* the reaction SiF2CH3* → CH3* + SiF2* on Co/Si-terminated CoSi(100): harmonic transition-state theory on r²SCAN+rVV10//rev-vdW-DF2 (remark: the same calculation in rev-vdW-DF2 missed its lab check on barriers; the slab's lower magnetic state isn't used) log10 k<sub>f</sub>(200 °C) in s⁻¹ 5.2, log10 k<sub>f</sub>(300 °C) in s⁻¹ 6.5, log10 k<sub>f</sub>(400 °C) in s⁻¹ 7.3, base-10 logarithm of the per-site reverse rate constant in s⁻¹ at 300 °C and unit coverages 8.6
* splitting of surface-bound SiOC(CH<sub>3</sub>)(CHC(CH<sub>3</sub>)(O)) into surface-bound acac and one Si adatom on the (0001) face of Co, acac: acetylacetonate: harmonic transition-state theory on optB88-vdW//rev-vdW-DF2 (remark: the same calculation in rev-vdW-DF2 missed its lab check on barriers) log10 k<sub>f</sub>(200 °C) in s⁻¹ 7.7, log10 k<sub>f</sub>(300 °C) in s⁻¹ 8.5, log10 k<sub>f</sub>(400 °C) in s⁻¹ 9.1, base-10 logarithm of the per-site reverse rate constant in s⁻¹ at 300 °C and unit coverages 9.7
* reaction MoCp(CO)2(NO)* → MoCp(CO)2* + NO* on Mo(110) precovered with 11.4 H per nm², 1.75 nm² cell: harmonic transition-state theory on r²SCAN+rVV10//rev-vdW-DF2 (remark: the same calculation in rev-vdW-DF2 missed its lab check on clean surfaces' barriers; an adsorbed state may be short-lived; only an estimate, as no saddle converged; may be too fast, as any rise to the separated fragments isn't counted) log10 k<sub>f</sub>(200 °C) in s⁻¹ 6.1, log10 k<sub>f</sub>(300 °C) in s⁻¹ 7.3, log10 k<sub>f</sub>(400 °C) in s⁻¹ 8.2
* the reaction CH2CHC* + O* → CHCHC* + OH* on Rh(111): harmonic transition-state theory on optB88-vdW//rev-vdW-DF2 (remark: the same calculation in rev-vdW-DF2 missed its lab check on barriers) log10 k<sub>fwd</sub> (s⁻¹ per site, unit coverages) at 200 °C -0.4, log10 k<sub>fwd</sub> (s⁻¹ per site, unit coverages) at 300 °C 2.0, log10 k<sub>fwd</sub> (s⁻¹ per site, unit coverages) at 400 °C 3.6, base-10 logarithm of the per-site reverse rate constant in s⁻¹ at 300 °C and unit coverages 4.7
* loss of one H atom from adsorbed SiHBr<sub>3</sub> to the surface, forming SiBr<sub>3</sub>* and H*, on Si-terminated TiSi<sub>2</sub> (C54) (111): harmonic transition-state theory on RPBE//rev-vdW-DF2 (remark: no saddle, as the path falls straight to the products; the reactant is unbound in this method, so this means little) log10 k<sub>f</sub>(200 °C) in s⁻¹ 10.8, log10 k<sub>f</sub>(300 °C) in s⁻¹ 11.1, log10 k<sub>f</sub>(400 °C) in s⁻¹ 11.3
* AlBrCl<sub>2</sub>* → AlBrCl* + Cl* on the Al-terminated Al<sub>3</sub>Ta(110) surface: harmonic transition-state theory on rev-vdW-DF2 (remark: this method missed its lab check on barriers) log10 k<sub>f</sub>(200 °C) in s⁻¹ 7.7, log10 k<sub>f</sub>(300 °C) in s⁻¹ 8.7, log10 k<sub>f</sub>(400 °C) in s⁻¹ 9.3, base-10 logarithm of the per-site reverse rate constant in s⁻¹ at 300 °C and unit coverages 12.0, log10 of the fraction of gas-phase collisions with the surface that lead to reaction at 300 °C 0.0
* reaction AlCpI* → Al(Cp)* + I* on Al/Ir-terminated IrAl(110): harmonic transition-state theory on RPBE//rev-vdW-DF2 (remark: the saddle has no imaginary mode on a rigid slab; close to its periodic image, so may depend on the cell's size) log10 k<sub>f</sub>(200 °C) in s⁻¹ 2.0, log10 k<sub>f</sub>(300 °C) in s⁻¹ 3.8, log10 k<sub>f</sub>(400 °C) in s⁻¹ 5.0, base-10 logarithm of the per-site reverse rate constant in s⁻¹ at 300 °C and unit coverages -2.1
* surface reaction SiH<sub>3</sub>CH<sub>3</sub>* → SiH<sub>2</sub>CH<sub>3</sub>* + H* on the Si-terminated MnP-type RhSi(011) surface (axes b < a < c): harmonic transition-state theory on rev-vdW-DF2 (remark: this method missed its lab check on barriers) log10 k<sub>f</sub>(200 °C) in s⁻¹ 12.0, log10 k<sub>f</sub>(300 °C) in s⁻¹ 12.1, log10 k<sub>f</sub>(400 °C) in s⁻¹ 12.2, base-10 logarithm of the per-site reverse rate constant in s⁻¹ at 300 °C and unit coverages 3.8, log10 of the fraction of gas-phase collisions with the surface that lead to reaction at 300 °C -0.1
* ALD surface step HI* + Cl* → HCl* + I* on Ru(0001) with 7.9 nm⁻² of preadsorbed Cl, 1.02 nm² cell: harmonic transition-state theory on optB88-vdW//rev-vdW-DF2 (remark: the same calculation in rev-vdW-DF2 missed its lab check on clean surfaces' barriers; an adsorbed state may be short-lived; the barrier may be too high, as the path starts above the reactants' lowest state) log10 k<sub>fwd</sub> (s⁻¹ per site, unit coverages) at 200 °C 1.1, log10 k<sub>fwd</sub> (s⁻¹ per site, unit coverages) at 300 °C 2.9, log10 k<sub>fwd</sub> (s⁻¹ per site, unit coverages) at 400 °C 4.1
* reaction cyclo[CH2CH2CH2CHCHCH]* → chd* + H* on Al-terminated RuAl(100), chd: 1,3-cyclohexadiene: harmonic transition-state theory on optB88-vdW//rev-vdW-DF2 (remark: the same calculation in rev-vdW-DF2 missed its lab check on barriers) log10 k<sub>f</sub>(200 °C) in s⁻¹ 0.8, log10 k<sub>f</sub>(300 °C) in s⁻¹ 2.9, log10 k<sub>f</sub>(400 °C) in s⁻¹ 4.4, base-10 logarithm of the per-site reverse rate constant in s⁻¹ at 300 °C and unit coverages 2.5
* Ta(NH)F<sub>4</sub>* → TaNF<sub>4</sub>* + H* on the N-terminated ε-TaN(10-11) surface: harmonic transition-state theory on optB88-vdW//rev-vdW-DF2 (remark: the same calculation in rev-vdW-DF2 missed its lab check on barriers) log10 k<sub>f</sub>(200 °C) in s⁻¹ 4.8, log10 k<sub>f</sub>(300 °C) in s⁻¹ 6.4, log10 k<sub>f</sub>(400 °C) in s⁻¹ 7.5, base-10 logarithm of the per-site reverse rate constant in s⁻¹ at 300 °C and unit coverages -3.1
* CH<sub>3</sub>CHCH<sub>2</sub>* → CH<sub>2</sub>CHCH<sub>2</sub>* + H* on the Si-terminated NiSi<sub>2</sub>(111) surface: harmonic transition-state theory on RPBE//rev-vdW-DF2 log10 k<sub>f</sub>(200 °C) in s⁻¹ 5.9, log10 k<sub>f</sub>(300 °C) in s⁻¹ 7.3, log10 k<sub>f</sub>(400 °C) in s⁻¹ 8.2, base-10 logarithm of the per-site reverse rate constant in s⁻¹ at 300 °C and unit coverages 9.3, log10 of the fraction of gas-phase collisions with the surface that lead to reaction at 300 °C -8.3
* Al(N(CH<sub>3</sub>)<sub>2</sub>)3Cl* → Al(N(CH<sub>3</sub>)<sub>2</sub>)2Cl* + N(CH<sub>3</sub>)<sub>2</sub>* on the Al/Co-terminated CoAl(110) surface: harmonic transition-state theory on RPBE//rev-vdW-DF2 (remark: the program warned about an electronic state) log10 k<sub>f</sub>(200 °C) in s⁻¹ 7.1, log10 k<sub>f</sub>(300 °C) in s⁻¹ 8.0, log10 k<sub>f</sub>(400 °C) in s⁻¹ 8.6, base-10 logarithm of the per-site reverse rate constant in s⁻¹ at 300 °C and unit coverages -1.8
* reaction ring-C6* → chain-C6* on Si-terminated tetragonal MoSi2(112), chain-C6: a chain of bare carbon atoms, ring-C6: a ring of bare carbon atoms: harmonic transition-state theory on rev-vdW-DF2 (remark: this method missed its lab check on barriers; a pose that displaces a surface atom is lower; the surface itself rearranges) log10 k<sub>f</sub>(200 °C) in s⁻¹ 3.3, log10 k<sub>f</sub>(300 °C) in s⁻¹ 5.1, log10 k<sub>f</sub>(400 °C) in s⁻¹ 6.3
* the reaction OCH(O)NCHO* → OCHNCHO* + O* on Cu(111): harmonic transition-state theory on optB88-vdW//rev-vdW-DF2 (remark: the same calculation in rev-vdW-DF2 missed its lab check on barriers) log10 k<sub>f</sub>(200 °C) in s⁻¹ 10.3, log10 k<sub>f</sub>(300 °C) in s⁻¹ 10.8, log10 k<sub>f</sub>(400 °C) in s⁻¹ 11.1, base-10 logarithm of the per-site reverse rate constant in s⁻¹ at 300 °C and unit coverages 5.3
* C<sub>2</sub>H<sub>2</sub>* dissociation to CHC* + H* on the TiN(100) surface exposing both N and Ti: harmonic transition-state theory on optB88-vdW//rev-vdW-DF2 (remark: the same calculation in rev-vdW-DF2 missed its lab check on barriers) log10 k<sub>f</sub>(200 °C) in s⁻¹ 4.8, log10 k<sub>f</sub>(300 °C) in s⁻¹ 6.5, log10 k<sub>f</sub>(400 °C) in s⁻¹ 7.7, base-10 logarithm of the per-site reverse rate constant in s⁻¹ at 300 °C and unit coverages 6.2, log10 of the fraction of gas-phase collisions with the surface that lead to reaction at 300 °C -4.8
* CH<sub>2</sub>OH* → HCHO* + H* on the Si-terminated NbSi<sub>2</sub>(10-12) surface: harmonic transition-state theory on optB88-vdW//rev-vdW-DF2 (remark: the same calculation in rev-vdW-DF2 missed its lab check on barriers) log10 k<sub>f</sub>(200 °C) in s⁻¹ 6.2, log10 k<sub>f</sub>(300 °C) in s⁻¹ 7.3, log10 k<sub>f</sub>(400 °C) in s⁻¹ 8.2
* reaction Mo(N(CH3)2)2* → Mo(CH3NCH2)(N(CH3)2)* + H* on Mo/N-terminated β-Mo2N(001): harmonic transition-state theory on r²SCAN+rVV10//rev-vdW-DF2 (remark: the same calculation in rev-vdW-DF2 missed its lab check on barriers; the barrier may be too low, as DFT didn't follow the whole path) log10 k<sub>f</sub>(200 °C) in s⁻¹ 7.1, log10 k<sub>f</sub>(300 °C) in s⁻¹ 8.2, log10 k<sub>f</sub>(400 °C) in s⁻¹ 8.9, base-10 logarithm of the per-site reverse rate constant in s⁻¹ at 300 °C and unit coverages 4.4
* CNH<sub>2</sub>(ads) → NH<sub>2</sub>(ads) + C(ads) on W(110): harmonic transition-state theory on RPBE//rev-vdW-DF2 log10 k<sub>f</sub>(200 °C) in s⁻¹ 4.4, log10 k<sub>f</sub>(300 °C) in s⁻¹ 6.0, log10 k<sub>f</sub>(400 °C) in s⁻¹ 7.2, base-10 logarithm of the per-site reverse rate constant in s⁻¹ at 300 °C and unit coverages -0.5
* CH<sub>3</sub>N(CH<sub>3</sub>)CH<sub>2</sub>C(CH<sub>3</sub>)O* dissociation to CH<sub>3</sub>CCH<sub>2</sub>N(CH<sub>3</sub>)CH<sub>3</sub>* + O* on the NiAl(110) surface exposing both Al and Ni: harmonic transition-state theory on r²SCAN+rVV10//rev-vdW-DF2 (remark: the same calculation in rev-vdW-DF2 missed its lab check on barriers) log10 k<sub>f</sub>(200 °C) in s⁻¹ 7.6, log10 k<sub>f</sub>(300 °C) in s⁻¹ 8.6, log10 k<sub>f</sub>(400 °C) in s⁻¹ 9.4, base-10 logarithm of the per-site reverse rate constant in s⁻¹ at 300 °C and unit coverages 6.1, log10 of the fraction of gas-phase collisions with the surface that lead to reaction at 300 °C 0.0
* bromine transfer from adsorbed SiBrI to the Si-terminated TiSi(210) surface (b < c < a setting) to form adsorbed SiI: harmonic transition-state theory on rev-vdW-DF2 (remark: this method missed its lab check on barriers) log10 k<sub>f</sub>(200 °C) in s⁻¹ 11.3, log10 k<sub>f</sub>(300 °C) in s⁻¹ 11.6, log10 k<sub>f</sub>(400 °C) in s⁻¹ 11.8, base-10 logarithm of the per-site reverse rate constant in s⁻¹ at 300 °C and unit coverages 12.1
* Ni(CH<sub>2</sub>CHCH<sub>2</sub>)<sub>2</sub>* dissociation into Ni(CH<sub>2</sub>CHCH<sub>2</sub>)* and CH<sub>2</sub>CHCH<sub>2</sub>* on the Ni/Si-terminated NiSi(111) surface: harmonic transition-state theory on RPBE//rev-vdW-DF2 log10 k<sub>f</sub>(200 °C) in s⁻¹ 4.3, log10 k<sub>f</sub>(300 °C) in s⁻¹ 5.7, log10 k<sub>f</sub>(400 °C) in s⁻¹ 6.7, base-10 logarithm of the per-site reverse rate constant in s⁻¹ at 300 °C and unit coverages -7.0, log10 of the fraction of gas-phase collisions with the surface that lead to reaction at 300 °C 0.0
* splitting of an adsorbed N<sub>2</sub>H<sub>4</sub> molecule into 2 NH<sub>2</sub> adspecies on Hf/N-terminated HfN(100): harmonic transition-state theory on optB88-vdW//rev-vdW-DF2 (remark: the same calculation in rev-vdW-DF2 missed its lab check on barriers; the program warned about an electronic state) log10 k<sub>f</sub>(200 °C) in s⁻¹ 12.1, log10 k<sub>f</sub>(300 °C) in s⁻¹ 12.4, log10 k<sub>f</sub>(400 °C) in s⁻¹ 12.6, base-10 logarithm of the per-site reverse rate constant in s⁻¹ at 300 °C and unit coverages -13.9, log10 of the fraction of gas-phase collisions with the surface that lead to reaction at 300 °C 0.0
* the reaction SiHCl3* → SiHCl2* + Cl* on Si-terminated TaSi2(10-12): harmonic transition-state theory on optB88-vdW//rev-vdW-DF2 (remark: the same calculation in rev-vdW-DF2 missed its lab check on barriers; a lower path, on which other bonds change too, may exist) log10 k<sub>f</sub>(200 °C) in s⁻¹ 6.5, log10 k<sub>f</sub>(300 °C) in s⁻¹ 7.4, log10 k<sub>f</sub>(400 °C) in s⁻¹ 8.1, base-10 logarithm of the per-site reverse rate constant in s⁻¹ at 300 °C and unit coverages 0.9, log10 of the fraction of gas-phase collisions with the surface that lead to reaction at 300 °C -4.4
* fragmentation of adsorbed Al(C<sub>2</sub>H<sub>5</sub>)<sub>3</sub>Br into Al(C<sub>2</sub>H<sub>5</sub>)<sub>2</sub>Br and C<sub>2</sub>H<sub>5</sub> adspecies on Al-terminated Al<sub>3</sub>Ti(110): harmonic transition-state theory on optB88-vdW//rev-vdW-DF2 (remark: the same calculation in rev-vdW-DF2 missed its lab check on barriers; only an estimate, as no saddle converged; a reactant or product has no intact minimum) log10 k<sub>f</sub>(200 °C) in s⁻¹ 9.4, log10 k<sub>f</sub>(300 °C) in s⁻¹ 10.0, log10 k<sub>f</sub>(400 °C) in s⁻¹ 10.5
* the reaction CCH2CH2CCCHCHC* → CCH2CH2C* + CCHCHC* on Ir(111): harmonic transition-state theory on rev-vdW-DF2 (remark: this method missed its lab check on barriers) log10 k<sub>f</sub>(200 °C) in s⁻¹ -2.4, log10 k<sub>f</sub>(300 °C) in s⁻¹ 0.3, log10 k<sub>f</sub>(400 °C) in s⁻¹ 2.3, base-10 logarithm of the per-site reverse rate constant in s⁻¹ at 300 °C and unit coverages -3.2
* the reaction Sc(CH3CH(CH2)CH3)I2* + H* → ScI2* + CH3CH(CH3)CH3* on Al/Sc-terminated Al3Sc(111): harmonic transition-state theory on rev-vdW-DF2 (remark: this method missed its lab check on barriers; the saddle is only one stage's, and another may be higher; DFT didn't follow the whole path) log10 k<sub>fwd</sub> (s⁻¹ per site, unit coverages) at 200 °C 5.0, log10 k<sub>fwd</sub> (s⁻¹ per site, unit coverages) at 300 °C 6.5, log10 k<sub>fwd</sub> (s⁻¹ per site, unit coverages) at 400 °C 7.5, base-10 logarithm of the per-site reverse rate constant in s⁻¹ at 300 °C and unit coverages 7.3
* reaction Al(CH3CH(CH2)CH3)3* → Al(CH3CH(CH2)CH3)2* + CH3CH(CH2)CH3* on Al-terminated θ-CuAl2(001) precovered with 21.9 Cu per nm², 1.83 nm² cell: harmonic transition-state theory on r²SCAN+rVV10//rev-vdW-DF2 (remark: the same calculation in rev-vdW-DF2 missed its lab check on clean surfaces' barriers; the layer has a lower arrangement that the search missed; the layer is metastable; may be too fast, as any rise to the separated fragments isn't counted) log10 k<sub>f</sub>(200 °C) in s⁻¹ 11.0, log10 k<sub>f</sub>(300 °C) in s⁻¹ 11.4, log10 k<sub>f</sub>(400 °C) in s⁻¹ 11.6, log10 of the fraction of gas-phase collisions with the surface that lead to reaction at 300 °C 0.0
* the reaction NO* → N* + O* on Si-terminated Mo3Si(110): harmonic transition-state theory on rev-vdW-DF2 (remark: this method missed its lab check on barriers; the saddle has no imaginary mode on a rigid slab) log10 k<sub>f</sub>(200 °C) in s⁻¹ 9.4, log10 k<sub>f</sub>(300 °C) in s⁻¹ 9.8, log10 k<sub>f</sub>(400 °C) in s⁻¹ 10.1, base-10 logarithm of the per-site reverse rate constant in s⁻¹ at 300 °C and unit coverages -7.5
* Co(CH<sub>2</sub>CHCH<sub>2</sub>)* → Co(CH<sub>2</sub>CHCH)* + H* on the Si-terminated CoSi<sub>2</sub>(111) surface: harmonic transition-state theory on r²SCAN+rVV10//rev-vdW-DF2 (remark: the same calculation in rev-vdW-DF2 missed its lab check on barriers) log10 k<sub>f</sub>(200 °C) in s⁻¹ 0.9, log10 k<sub>f</sub>(300 °C) in s⁻¹ 2.8, log10 k<sub>f</sub>(400 °C) in s⁻¹ 4.2, base-10 logarithm of the per-site reverse rate constant in s⁻¹ at 300 °C and unit coverages 5.4
* SiClCH3* decomposition to CH3* + SiCl* on an Ni-terminated δ-Ni2Si(100) slab with axes labelled so that b < a < c: harmonic transition-state theory on rev-vdW-DF2 (remark: this method missed its lab check on barriers) log10 k<sub>f</sub>(200 °C) in s⁻¹ 4.8, log10 k<sub>f</sub>(300 °C) in s⁻¹ 6.2, log10 k<sub>f</sub>(400 °C) in s⁻¹ 7.2, base-10 logarithm of the per-site reverse rate constant in s⁻¹ at 300 °C and unit coverages 9.9